DFT results

A neutral Mg vacancy in MgV2HfO6 [R3] (40-atom cell, from the pure elements) was studied in r2SCAN+D3(BJ)-ATM, where its energy of formation equals 4.2 eV.
Within GAM, Zr₃Mn₂Zn [P4/mmm, #123] is found to have a calculated band gap of 0.0 eV.
Within MACE-MPA-0 (machine-learned potential), the (100) MnPd₂Ga surface [I4/mmm, #139] (5.9 Å thick) is found to have an E_surf of 1.3 J/m².
Within HSE06 hybrid DFT, a Br dopant on a S site (Br_S) (next to 2 Te and 1 Zr) in a sheet of ZrTeS₄ (1 in every 48 substituted) (remark: doubtful: the cells may differ in a second way, such as a distortion that only some of them made, so their differences needn't come from the stated change) is found to have a conduction band minimum below the vacuum level of 4.6 eV.
In₄GaAs₂Sb₃ [Imm2, #44] was studied in SCAN+rVV10 (remark: doubtful: it includes the strain energy of another functional's geometry), where its ΔHf equals -0.2 eV per atom.
Within r2SCAN meta-GGA, a (010)-oriented slab of Zr₂O (roughly 8 Å in thickness, outermost Zr sites occupied by Hf) is found to have a mean density of states in a window of roughly ±0.2 eV centred on EF of 0.907 states/eV per atom.
Neutral antisite Zn on the Te sublattice (Zn_Te) (site 2 of 6) in Cd₃Zn₅Te₈ [Pmm2, #25] (32-atom cell, chemical potentials of the pure elements) was studied in r2SCAN+rVV10 (remark: doubtful), where its energy of formation equals 3.4 eV.
A Mg dopant on an Ag site (Mg_Ag) in AgCu₂AuSn₂ [C2/c, #15] (1 in every 6 substituted) was studied in r2SCAN meta-GGA, where its mean density of states in a window of roughly ±0.4 eV centred on EF equals 0.324 states/eV per atom.
Within r2SCAN meta-GGA, the (010) surface of Rh5Cu [C2/m] (3.8 Å film) is found to have a mean density of states in a window of roughly ±0.2 eV centred on EF of 1.899 states/eV per atom.
Within r2SCAN+SOC, the (001) ScIrGa₂ surface [P2₁/m, #11] (4.8 Å thick) is found to have a mean density of states in a window of roughly ±0.2 eV centred on EF of 0.608 states/eV per atom.
Within MACE-MPA-0 (machine-learned potential), Ag9Cu [P4/m] is found to have an elastic stiffness coefficient c44 of 41.76 GPa, a Poisson's ratio (Voigt–Reuss–Hill average) of 0.361, a polycrystalline P-wave velocity of 3.494 km/s, a polycrystalline shear wave velocity of 1.629 km/s and a θD^el of 210.4 K.
Within r2SCAN meta-GGA, V2MoPd [P4/mmm] is found to have a volume per atom of 14 Å^3/atom.
the (100) Ru₅Ir₄ surface [I4/mmm, #139] (12.1 Å thick) was studied in DFT (PBEsol), where its E_surf equals 3.4 J/m².
Within r2SCAN meta-GGA, a Be dopant on a Si site (Be_Si) in stishovite (SiO₂) (1 in every 16 substituted) is found to have a cell length a of 4.188 Å, a c-axis lattice parameter of 2.666 Å, an average distance from the impurity site to the 6 nearest atoms of 1.817 Å and a change in average atomic volume of 0.009 %.
Within vdW-DF2, the (100) CaPSe₃ surface [P2₁/c, #14] (11.3 Å thick) (remark: doubtful: it includes the strain energy of another functional's geometry) is found to have an E_surf of 0.3 J/m².
The (100) surface of BeCdSe2 [Pna21] (13.5 Å film) was studied in TASK, where its conduction band minimum below the vacuum level equals 2.8 eV.
Cs₃LaI₆ [P4₂/m, #84] was studied in r2SCAN meta-GGA, where its cell length a equals 10.72 Å and its c-axis lattice parameter equals 8.829 Å.
Within r2SCAN+rVV10, the (001) ZrVGe surface [I4/mmm, #139] (7.2 Å thick) is found to have an E_vac − EF of 3.1 eV.
Ti₆CuSe₂ [P6̄2m, #189] was studied in r2SCAN+SOC, where its ΔHf equals -0.6 eV per atom.
Sn substituting for Si in SiSe2 [Ibam] (25% Sn) was studied in HSE06+D3, where its calculated width of the largest electronic gap close to EF equals 2.621 eV and its calculated occupied-unoccupied gap equals 2.621 eV. As measured, undoped SiSe2 (phase not stated) has a band gap of 2.4 eV.
the (112̄0) KZnSb surface [P6̄m2, #187] (4.5 Å thick) was studied in HSE06 hybrid DFT, where its calculated band gap equals 1.5 eV.
the (112̄0) Y₂RhZn₆ surface [P3̄m1, #164] (5.6 Å thick) was studied in r2SCAN meta-GGA, where its ⟨dNN⟩ equals 2.567 Å, its separation of the film's two opposite outermost atomic planes equals 5.416 Å and its minimum atomic pair distance r_min equals 2.455 Å.
A two-dimensional (2D) nanosheet of AcSbOSe₂ [P4/nmm, #129] (thickness 1 layer) was studied in rVV10, where its ionization energy equals 5.3 eV.
Within MS1, the neutral Y self-interstitial (Yᵢ) in YScCSe [P6₃mc, #186] (supercell of 32 atoms) is found to have a mean density of states in a window of roughly ±0.4 eV centred on EF of 0.256 states/eV per atom.